Computed values

| crystal | symmetry | method | result |
|---|---|---|---|
| TaCuCo4 | #216 | hybrid DFT (HSE06) | net magnetization 1.0 μ_B/atom |
| HfMo2O | Cmmm | PBEsol+DMFT | largest persistent d-electron local moment in the paramagnet 0.122 μB; max. instantaneous d moment 1.729 μB; ratio of the quasiparticle effective mass to the band mass 1.111 |